Calculated properties

HSE06 run on monoclinic Ti₄La₂O₁₁ (C2/m, monoclinic) finished: theoretical minimum direct band gap = 3.84 eV
BEEF-vdW run on orthorhombic BaLiCl₃ (Ama2, orthorhombic) finished: theoretical minimum direct band gap = 5.39 eV
PBE run on tetragonal SnF₄ (I4/mmm, tetragonal) finished: theoretical minimum direct band gap = 3.52 eV
r2SCAN+rVV10 run on monoclinic V₂F₅ (C2/c, monoclinic) finished: theoretical minimum direct band gap = 0.29 eV
PBE run on tetragonal Li₄OI₂ (P4/mmm, tetragonal) finished: theoretical minimum direct band gap = 4.29 eV
HSE06 run on orthorhombic Na₂CsSb (Pmmn, orthorhombic) finished: theoretical minimum direct band gap = 0.95 eV
PBE run on orthorhombic MgNaKTe₂ (Ima2, orthorhombic) finished: theoretical minimum direct band gap = 1.94 eV
r2SCAN+U run on Fe(BF4)F (P4/n) finished: theoretical minimum direct band gap = 3.97 eV
HSE06 run on orthorhombic HgNa₂Cl₄ (Cmmm, orthorhombic) finished: theoretical minimum direct band gap = 3.75 eV
HSE06 run on cubic ScAgCs₂Cl₆ (Fm3̄m, cubic) finished: theoretical minimum direct band gap = 4.92 eV
PBE run on monoclinic HfCrScO₅ (Cc, monoclinic) finished: theoretical minimum direct band gap = 1.65 eV
HSE06 run on cubic CoCs₃F₅ (P4̄3m, cubic) finished: theoretical minimum direct band gap = 4.70 eV
r²SCAN run on rhombohedral MnNiO₂ (R3̄m, rhombohedral) finished: theoretical minimum direct band gap = 2.09 eV
r2SCANh run on tetragonal AlLi₂NaP₂ (I4̄2d, tetragonal) finished: theoretical minimum direct band gap = 2.50 eV, crystallographic density Dx = 1.94 g cm⁻³
r2SCAN+U+rVV10 run on triclinic Fe₃NBr₄ (P1, triclinic) finished: theoretical minimum direct band gap = 0.69 eV
HSE06 run on Tl2AgBS3 (R3) finished: theoretical minimum direct band gap = 2.73 eV
HSE06 run on K3Na(SO4)2 (P-3m1) finished: theoretical minimum direct band gap = 7.57 eV
r²SCAN run on NaGdTe2 (R-3m) finished: theoretical minimum direct band gap = 1.73 eV
r2SCAN+U+rVV10 run on tetragonal CrHgCs₂Cl₆ (I4/mmm, tetragonal) finished: theoretical minimum direct band gap = 1.24 eV
HSE06 run on tetragonal AgLuF₄ (P4/nbm, tetragonal) finished: theoretical minimum direct band gap = 4.68 eV
HSE06 run on hexagonal CuY₃GeSe₇ (P6₃, hexagonal) finished: theoretical minimum direct band gap = 2.12 eV, crystallographic density Dx = 5.68 g cm⁻³, ΔE vs. competing phases = 12 meV per atom [experiment: density = 5.773 g/cm³ (hexagonal, calculated from X-ray cell)]
PBE run on AgAlSi2S6 (P-4n2) finished: theoretical minimum direct band gap = 2.68 eV
HSE06 run on monoclinic HfBaLi₂Si₂O₈ (C2/m, monoclinic) finished: theoretical minimum direct band gap = 5.99 eV, crystallographic density Dx = 4.72 g cm⁻³, ΔE vs. competing phases = 77 meV per atom
HSE06 run on RbF3 (R-3m) finished: theoretical minimum direct band gap = 4.67 eV, crystallographic density Dx = 2.37 g cm⁻³, ΔE vs. competing phases = 80 meV per atom
HSE06 run on monoclinic ZnHgGeS₄ (Pc, monoclinic) finished: theoretical minimum direct band gap = 2.74 eV, theoretical Eg (with SOC) = 2.73 eV, crystallographic density Dx = 4.72 g cm⁻³, ΔE vs. competing phases = 18 meV per atom
HSE06 run on tetragonal VAg₄O₄Cl (P4/nmm, tetragonal) finished: theoretical minimum direct band gap = 1.63 eV
HSE06 run on monoclinic TiSe₂S (P2₁/m, monoclinic) finished: theoretical minimum direct band gap = 0.75 eV
r²SCAN run on rhombohedral Tl₂Li₃F₇ (R3m, rhombohedral) finished: theoretical minimum direct band gap = 4.11 eV
r2SCAN+U run on triclinic MnCa₂SbO₆ (P1̄, triclinic) finished: theoretical minimum direct band gap = 1.25 eV
HSE06 run on tetragonal LiGeBO₄ (I4̄, tetragonal) finished: theoretical minimum direct band gap = 7.11 eV, crystallographic density Dx = 3.66 g cm⁻³, ΔE vs. competing phases = -26 meV per atom
HSE06 run on tetragonal Na₃RbO₂ (P4/nmm, tetragonal) finished: theoretical minimum direct band gap = 3.14 eV
r2SCAN+rVV10 run on tetragonal NiMgK₂F₆ (P4/mmm, tetragonal) finished: theoretical minimum direct band gap = 3.39 eV